crystal & space group & system & theory & result \\
\hline
scheelite-type W$_{2}$NdNaO$_{8}$ (112) surface & I-4, No. 82 & - & DFT-r2SCAN & DFT-r2SCAN H$_{2}$O adsorption energy -1.28 eV \\
Ir$_{3}$Sr$_{2}$O$_{8}$ (0001) surface & R-3m, No. 166 & slab: large & DFT-r2SCAN & DFT-r2SCAN H$_{2}$O adsorption energy -1.15 eV; DFT-r2SCAN NH$_{3}$ adsorption energy -0.87 eV; ΔE$_{ad}$(H$_{2}$O) − ΔE$_{ad}$(NH$_{3}$) from DFT with r²SCAN -0.27 eV \\
Ga$_{3}$CuLi$_{2}$ (10-1) surface & C2/c, No. 15 & - & DFT-r2SCAN & DFT-r2SCAN H$_{2}$O adsorption energy -0.72 eV; DFT-r2SCAN NH$_{3}$ adsorption energy -0.75 eV; ΔE$_{ad}$(H$_{2}$O) − ΔE$_{ad}$(NH$_{3}$) from DFT with r²SCAN 0.031 eV \\
InRu$_{4}$Zr$_{3}$ (11-20) surface & R-3m, No. 166 & - & DFT-r2SCAN & DFT-r2SCAN H$_{2}$O adsorption energy -0.87 eV; DFT-r2SCAN NH$_{3}$ adsorption energy -1.06 eV; ΔE$_{ad}$(H$_{2}$O) − ΔE$_{ad}$(NH$_{3}$) from DFT with r²SCAN 0.195 eV \\
AlMoB MAB phase (010) surface & - & - & DFT-r2SCAN & DFT-r2SCAN H$_{2}$O adsorption energy -0.78 eV; DFT-r2SCAN NH$_{3}$ adsorption energy -1.16 eV; ΔE$_{ad}$(H$_{2}$O) − ΔE$_{ad}$(NH$_{3}$) from DFT with r²SCAN 0.376 eV \\
WNiP2 & P63/mmc & (10-14) surface & DFT-r2SCAN & DFT-r2SCAN H$_{2}$O adsorption energy -0.74 eV; DFT-r2SCAN NH$_{3}$ adsorption energy -1.30 eV; ΔE$_{ad}$(H$_{2}$O) − ΔE$_{ad}$(NH$_{3}$) from DFT with r²SCAN 0.561 eV \\
B2 ScIr & Pm-3m & (110) surface & DFT-r2SCAN & DFT-r2SCAN H$_{2}$O adsorption energy -0.85 eV; DFT-r2SCAN NH$_{3}$ adsorption energy -0.99 eV; ΔE$_{ad}$(H$_{2}$O) − ΔE$_{ad}$(NH$_{3}$) from DFT with r²SCAN 0.141 eV \\
ScMoGe & Pnma & (101) surface & DFT-r2SCAN & DFT-r2SCAN H$_{2}$O adsorption energy -0.98 eV; DFT-r2SCAN NH$_{3}$ adsorption energy -1.14 eV; ΔE$_{ad}$(H$_{2}$O) − ΔE$_{ad}$(NH$_{3}$) from DFT with r²SCAN 0.162 eV \\
FeCo2Sn2 & Pmma & (010) surface & DFT-r2SCAN & DFT-r2SCAN H$_{2}$O adsorption energy -0.52 eV; DFT-r2SCAN NH$_{3}$ adsorption energy -0.92 eV; ΔE$_{ad}$(H$_{2}$O) − ΔE$_{ad}$(NH$_{3}$) from DFT with r²SCAN 0.397 eV \\
HfRh3 & Pm-3m & (111) surface & DFT-r2SCAN & DFT-r2SCAN H$_{2}$O adsorption energy -0.89 eV; DFT-r2SCAN NH$_{3}$ adsorption energy -1.17 eV; ΔE$_{ad}$(H$_{2}$O) − ΔE$_{ad}$(NH$_{3}$) from DFT with r²SCAN 0.28 eV \\
Co$_{3}$Mn$_{2}$Si (010) surface & Cmmm, No. 65 & - & DFT-r2SCAN & DFT-r2SCAN H$_{2}$O adsorption energy -0.50 eV; DFT-r2SCAN NH$_{3}$ adsorption energy -0.79 eV; ΔE$_{ad}$(H$_{2}$O) − ΔE$_{ad}$(NH$_{3}$) from DFT with r²SCAN 0.29 eV \\
Co$_{4}$Fe$_{3}$Ge (100) surface & P4/mmm, No. 123 & - & DFT-r2SCAN & DFT-r2SCAN H$_{2}$O adsorption energy -0.52 eV; DFT-r2SCAN NH$_{3}$ adsorption energy -0.89 eV; ΔE$_{ad}$(H$_{2}$O) − ΔE$_{ad}$(NH$_{3}$) from DFT with r²SCAN 0.37 eV \\
Ru$_{2}$Mn$_{2}$Cu$_{3}$CaO$_{12}$ (100) surface & Pn-3, No. 201 & slab: large & DFT-r2SCAN & DFT-r2SCAN H$_{2}$O adsorption energy -0.93 eV; DFT-r2SCAN NH$_{3}$ adsorption energy -1.54 eV; ΔE$_{ad}$(H$_{2}$O) − ΔE$_{ad}$(NH$_{3}$) from DFT with r²SCAN 0.615 eV \\
Co$_{2}$Fe (110) surface & P4/mmm, No. 123 & - & DFT-r2SCAN & DFT-r2SCAN H$_{2}$O adsorption energy -0.55 eV; DFT-r2SCAN NH$_{3}$ adsorption energy -0.90 eV; ΔE$_{ad}$(H$_{2}$O) − ΔE$_{ad}$(NH$_{3}$) from DFT with r²SCAN 0.351 eV \\
L12 Ni$_{3}$Cr (111) surface & - & - & DFT-r2SCAN & DFT-r2SCAN H$_{2}$O adsorption energy -0.80 eV; DFT-r2SCAN NH$_{3}$ adsorption energy -1.21 eV; ΔE$_{ad}$(H$_{2}$O) − ΔE$_{ad}$(NH$_{3}$) from DFT with r²SCAN 0.406 eV \\
ZnRu$_{4}$P$_{2}$ (110) surface & I4/mmm, No. 139 & slab: large & DFT-r2SCAN & DFT-r2SCAN H$_{2}$O adsorption energy -0.49 eV; DFT-r2SCAN NH$_{3}$ adsorption energy -0.96 eV; ΔE$_{ad}$(H$_{2}$O) − ΔE$_{ad}$(NH$_{3}$) from DFT with r²SCAN 0.471 eV \\
RuVP (210) surface & Pnma, No. 62 & - & DFT-r2SCAN & DFT-r2SCAN H$_{2}$O adsorption energy -0.97 eV; DFT-r2SCAN NH$_{3}$ adsorption energy -1.28 eV; ΔE$_{ad}$(H$_{2}$O) − ΔE$_{ad}$(NH$_{3}$) from DFT with r²SCAN 0.306 eV \\
Ni$_{2}$B (211) surface & I4/mcm, No. 140 & - & DFT-r2SCAN & DFT-r2SCAN H$_{2}$O adsorption energy -0.69 eV; DFT-r2SCAN NH$_{3}$ adsorption energy -1.17 eV; ΔE$_{ad}$(H$_{2}$O) − ΔE$_{ad}$(NH$_{3}$) from DFT with r²SCAN 0.484 eV \\
Ag$_{2}$Cu$_{3}$ (001) surface & P4/nmm, No. 129 & - & DFT-r2SCAN & DFT-r2SCAN H$_{2}$O adsorption energy -0.26 eV; DFT-r2SCAN NH$_{3}$ adsorption energy -0.38 eV; ΔE$_{ad}$(H$_{2}$O) − ΔE$_{ad}$(NH$_{3}$) from DFT with r²SCAN 0.124 eV \\
Cu$_{3}$Nb & Pmmn, No. 59 & - & DFT-r2SCAN & DFT-r2SCAN H$_{2}$O adsorption energy -0.72 eV; DFT-r2SCAN NH$_{3}$ adsorption energy -1.04 eV; ΔE$_{ad}$(H$_{2}$O) − ΔE$_{ad}$(NH$_{3}$) from DFT with r²SCAN 0.326 eV \\
Ag4Zn3Al2 & P-1 & (010) surface, slab: large & DFT-r2SCAN & DFT-r2SCAN H$_{2}$O adsorption energy -0.74 eV; DFT-r2SCAN NH$_{3}$ adsorption energy -1.06 eV; ΔE$_{ad}$(H$_{2}$O) − ΔE$_{ad}$(NH$_{3}$) from DFT with r²SCAN 0.319 eV \\
Ru$_{3}$MnCu$_{3}$CaO$_{12}$ (02-21) surface & R-3, No. 148 & slab: large & DFT-r2SCAN & DFT-r2SCAN H$_{2}$O adsorption energy -1.20 eV; DFT-r2SCAN NH$_{3}$ adsorption energy -1.53 eV; ΔE$_{ad}$(H$_{2}$O) − ΔE$_{ad}$(NH$_{3}$) from DFT with r²SCAN 0.329 eV \\
Ir$_{7}$Mg (111) surface & Fm-3m, No. 225 & - & DFT-r2SCAN & DFT-r2SCAN H$_{2}$O adsorption energy -0.77 eV; DFT-r2SCAN NH$_{3}$ adsorption energy -1.18 eV; ΔE$_{ad}$(H$_{2}$O) − ΔE$_{ad}$(NH$_{3}$) from DFT with r²SCAN 0.411 eV \\
CoNiSi & Pnma & (210) surface & DFT-r2SCAN & DFT-r2SCAN H$_{2}$O adsorption energy -0.54 eV; DFT-r2SCAN NH$_{3}$ adsorption energy -0.98 eV; ΔE$_{ad}$(H$_{2}$O) − ΔE$_{ad}$(NH$_{3}$) from DFT with r²SCAN 0.439 eV \\